At the r²SCAN level, Nb2CSb MAX phase shows a density of states within about 0.2 eV of the Fermi level of 0.511 states/eV per atom.
At the LDA level, HgPbSSe (space group P3m1) shows a formation energy of -0.27 eV/atom.